Computed values

At the r2SCAN+rVV10 level, GaReCl8 (Cmcm) shows a mass density of 3.46 g/cm3, an energy above the lowest-energy combination of other phases of 3 meV per atom and a cohesive energy (E_coh) of 3.21 eV atom⁻¹.

According to DFT-PBE, CsSn₂Cl₅ (I4/mcm, no. 140) has a mass density of 3.43 g/cm3, an energy above the lowest-energy combination of other phases of -7 meV per atom and a cohesive energy (E_coh) of 3.11 eV atom⁻¹.

At the r2SCAN+rVV10 level, AlAsO3 (R-3) shows a mass density of 4.04 g/cm3, an energy above the lowest-energy combination of other phases of 0 meV per atom and a cohesive energy (E_coh) of 5.41 eV atom⁻¹.

At the DFT-r2SCAN level, NpTi₂O₆ (C2/m, no. 12) shows a mass density of 6.37 g/cm3.

At the DFT-r2SCAN level, LiAuO₂ (Pmmm, no. 47) shows a mass density of 7.90 g/cm3, an energy above the lowest-energy combination of other phases of 101 meV per atom and a cohesive energy (E_coh) of 3.59 eV atom⁻¹.

At the DFT-PBE level, RbFeCl₃ (Imm2, no. 44) shows a mass density of 3.09 g/cm3, an energy above the lowest-energy combination of other phases of 3 meV per atom and a cohesive energy (E_coh) of 3.29 eV atom⁻¹.

At the DFT-r2SCAN level, Re6BeB2 (I4/mcm) shows a mass density of 18.16 g/cm3, an energy above the lowest-energy combination of other phases of 22 meV per atom, a cohesive energy (E_coh) of 7.09 eV atom⁻¹ and a D(E_F) of 0.42 per eV per atom.

According to DFT-r2SCAN, Na3Fe2O4 (C2221) has a mass density of 3.49 g/cm3, an energy above the lowest-energy combination of other phases of 96 meV per atom and a cohesive energy (E_coh) of 4.22 eV atom⁻¹.

According to DFT-r2SCAN, LaInSb2 (P4/nmm) has a mass density of 6.88 g/cm3, an energy above the lowest-energy combination of other phases of 193 meV per atom, a cohesive energy (E_coh) of 3.55 eV atom⁻¹ and a D(E_F) of 0.58 per eV per atom.

According to DFT-r2SCAN, Tl₄Pb₃P₄S₁₅ (P1, no. 1) has a mass density of 4.72 g/cm3, an energy above the lowest-energy combination of other phases of 41 meV per atom and a cohesive energy (E_coh) of 3.36 eV atom⁻¹.

According to vdW-DF-cx, rock-salt TlBr (Fm-3m) has a mass density of 6.59 g/cm3 and an energy above the lowest-energy combination of other phases of 23 meV per atom. Experiment gives TlBr (cubic, Pm-3m) a density of 7.55 g/cm³.

At the DFT-r2SCAN level, Nd₄Zn₃Al (Im3̄m, no. 229) shows a mass density of 6.60 g/cm3, an energy above the lowest-energy combination of other phases of 22 meV per atom and a D(E_F) of 1.01 per eV per atom.

At the r2SCAN+rVV10 level, CaGa₂Sb₂O₇ (R32, no. 155) shows a mass density of 4.75 g/cm3, an energy above the lowest-energy combination of other phases of 80 meV per atom and a cohesive energy (E_coh) of 4.85 eV atom⁻¹.

According to r2SCAN+rVV10, MnSe₂ (Pnnm, no. 58) has a mass density of 5.39 g/cm3, an energy above the lowest-energy combination of other phases of 82 meV per atom and a cohesive energy (E_coh) of 3.56 eV atom⁻¹.

At the DFT-r2SCAN level, hP12-WB2 (P63/mmc) shows a mass density of 12.45 g/cm3, an energy above the lowest-energy combination of other phases of 6 meV per atom, a cohesive energy (E_coh) of 7.12 eV atom⁻¹ and a D(E_F) of 0.25 per eV per atom. Experimentally, WB2 (hexagonal) has a density of 12.75 g/cm³.

At the DFT-r2SCAN level, LaVO2N (C2) shows a mass density of 6.67 g/cm3, an energy above the lowest-energy combination of other phases of 9 meV per atom and a cohesive energy (E_coh) of 6.50 eV atom⁻¹.

According to DFT-PBE, Be₅Ge₃Si₂N₁₀ (Cm, no. 8) has a mass density of 4.21 g/cm3 and a cohesive energy (E_coh) of 5.39 eV atom⁻¹.

According to r2SCAN+rVV10, HgPt₂I₆ (P1̄, no. 2) has a mass density of 7.07 g/cm3, an energy above the lowest-energy combination of other phases of 37 meV per atom and a cohesive energy (E_coh) of 2.60 eV atom⁻¹.

According to r2SCAN+rVV10, Rb₃NiO₂ (P4₂/mnm, no. 136) has a mass density of 4.11 g/cm3, an energy above the lowest-energy combination of other phases of -34 meV per atom and a cohesive energy (E_coh) of 3.33 eV atom⁻¹.

At the DFT-r2SCAN level, CaU₃N₆ (P3̄m1, no. 164) shows a mass density of 10.27 g/cm3, a cohesive energy (E_coh) of 6.29 eV atom⁻¹ and a D(E_F) of 0.31 per eV per atom.

According to DFT-r2SCAN, LiOCN (R3m) has a mass density of 1.88 g/cm3, an energy above the lowest-energy combination of other phases of 102 meV per atom and a cohesive energy (E_coh) of 5.27 eV atom⁻¹.

According to r2SCAN+rVV10, MoOCl4 (I4) has a mass density of 3.06 g/cm3, an energy above the lowest-energy combination of other phases of -40 meV per atom and a cohesive energy (E_coh) of 3.67 eV atom⁻¹.

According to DFT-PBE, DyPtSi (P6₃/mmc, no. 194) has a mass density of 10.65 g/cm3, an energy above the lowest-energy combination of other phases of 51 meV per atom and a D(E_F) of 0.86 per eV per atom.

According to DFT-r2SCAN, Be₆B₂Se₉ (P31m, no. 157) has a mass density of 4.43 g/cm3, an energy above the lowest-energy combination of other phases of 41 meV per atom and a cohesive energy (E_coh) of 4.08 eV atom⁻¹.